DFT results

Calculations on LiIn2CrCl6 in Fm-3m with DFT-HSE06 yield a calculated min. direct gap of 2.58 eV.
With DFT-r2SCAN, we obtain for VMnSi in P-62m a shortest Mn–Si distance of 2.32 Å and a shortest V–Si distance of 2.53 Å.
With DFT-r2SCAN, we obtain for Mg₅Pt₄Au in No. 123 a ħω_p (intraband, unscreened) of 6.61 eV, a lowest of the three principal unscreened plasma energies of 6.12 eV, a lowest plasmon energy ħω_pl of 15.97 eV, a plasmonic quality factor −ε1/ε2 at 633 nm of 0.78, a solar energy absorption of an opaque layer of 26 % and a visible light transmittance of a 10 nm film of 26 %.
With DFT-r2SCAN, we obtain for MgZr2Ge2 in P4/mbm an absolute value of the nuclear quadrupole coupling constant of zirconium of 30.2 MHz, a Zr NQR frequency ν_NQR (highest line) of 8.26 MHz, a Ge-site Vzz of -6.40 ×10²¹ V/m², a Ge quadrupolar asymmetry parameter ηQ of 0.56, an absolute value of the nuclear quadrupole coupling constant of germanium of 30.3 MHz and a Ge NQR frequency ν_NQR (highest line) of 4.93 MHz.
Calculations on Ni6IrPd in P4/mmm with DFT-r2SCAN yield a bulk modulus of 222 GPa.
With DFT-r2SCAN, we obtain for ErAgPb in P-62m an ε′(633 nm) of 10 and an imaginary part of the dielectric function at 633 nm of 21.
With r2SCAN+rVV10 shifted to the HSE06 gap, we obtain for ilmenite-type TlSbO3 in R-3 an energy at which direct absorption first reaches 1 per micrometre of 3.53 eV, a calculated absorption onset relative to the band gap of 0.27 eV, an energy at which direct absorption first reaches 10 per micrometre of 3.79 eV, a direct-transition absorption coefficient α(589 nm) of 0.00 per μm and a limiting efficiency of a 0.5-micrometre-thick solar cell based on the direct absorption spectrum of 1.0 %.
Calculations on rock-salt europium(II) selenide with r2SCAN+rVV10 yield an interband ε2 at 3 eV of 1.8 and an interband ε2 at 5 eV of 5.2.